When WHCp adsorbed on W(110) is calculated with rev-vdW-DF2, the shortest tungsten-tungsten bond from adsorbate to surface is 2.58 angstrom, the shortest interfacial H–W bond, adsorbate H to surface W is 1.91 angstrom, the d_max(W-C) within the adsorbate is 2.38 angstrom, the longest C–C bond in the adsorbed species is 1.43 angstrom and the W-H bond length of the adsorbed species is 1.83 angstrom.